With LDA, we obtain for a two-dimensional structure of V<sub>2</sub>MoO<sub>8</sub> (space group Cm, No. 8) (2-layer slab) a direction-averaged hole mass m<sub>h</sub> (harmonic mean) of 7.779 m_e.

With LDA, we obtain for a sheet of Mo2S3Se (space group P21/m) (3 layers) a direction-averaged hole mass m<sub>h</sub> (harmonic mean) of 0.924 m_e.